Calculations on NaCaCoF₆ (space group P3̄1c, No. 163) with r2SCAN+U (remark: the magnetic order is undecided) yield a maximum on-site magnetic moment of 3.16 Bohr magnetons, a magnetic polarization J of 0.00 T and a min(E_non-FM) − E_FM of -0.5 meV per magnetic atom.
With r2SCAN+rVV10, we obtain for GaNbWS5 (space group P1) a maximum on-site magnetic moment of 1.03 Bohr magnetons and a min(E_non-FM) − E_FM of -2 meV per magnetic atom.
Calculations on MnGaB (space group Cmmm, No. 65) with r2SCAN meta-GGA yield a maximum on-site magnetic moment of 2.45 Bohr magnetons, a magnetic polarization J of 0.00 T, an absolute DOS spin polarization at E_F of 0.00 % and a min(E_non-FM) − E_FM of -8 meV per magnetic atom.
Calculations on Sr3YTiO6 (space group R-3c) with r2SCANh yield a maximum on-site magnetic moment of 0.58 Bohr magnetons, a magnetic polarization J of 0.00 T and a min(E_non-FM) − E_FM of -43 meV per magnetic atom.
Calculations on Sr6CoRuSi (space group P63/mmc) with r2SCAN meta-GGA yield a maximum on-site magnetic moment of 1.73 Bohr magnetons, a magnetic polarization J of 0.00 T, an absolute DOS spin polarization at E_F of 0.00 % and a min(E_non-FM) − E_FM of -60 meV per magnetic atom.
Calculations on MnHfN₂ (space group I4₁/amd, No. 141) with r2SCAN meta-GGA yield a maximum on-site magnetic moment of 3.88 Bohr magnetons, a magnetic polarization J of 1.16 T, an absolute DOS spin polarization at E_F of 6 % and a min(E_non-FM) − E_FM of 13 meV per magnetic atom.
Calculations on ThMn₂GaGe (space group I4mm, No. 107) with r2SCAN meta-GGA yield a maximum on-site magnetic moment of 3.65 Bohr magnetons, a magnetic polarization J of 0.00 T, an absolute DOS spin polarization at E_F of 0.00 % and a min(E_non-FM) − E_FM of -62 meV per magnetic atom.
With r2SCAN meta-GGA, we obtain for SrV₂O₄Se₂ (space group P1, No. 1) (remark: the magnetic order is undecided) a maximum on-site magnetic moment of 1.27 Bohr magnetons, a magnetic polarization J of 0.23 T, an absolute DOS spin polarization at E_F of 78 % and a min(E_non-FM) − E_FM of 0.0 meV per magnetic atom.